DFT results

AlO* on Ru(0001) by rev-vdW-DF2 -> net Bader charge on the adsorbate 0.04 e, work function change on adsorption (one adsorbate per 1.02 nm²) -0.41 eV, highest harmonic wavenumber of the adsorbate 599 cm-1
Mo(CH₂CHCH₂)* on Mo(110) by rev-vdW-DF2 -> net Bader charge on the adsorbate -0.96 e, work function change on adsorption (one adsorbate per 1.12 nm²) -0.76 eV, highest harmonic wavenumber of the adsorbate 2949 cm-1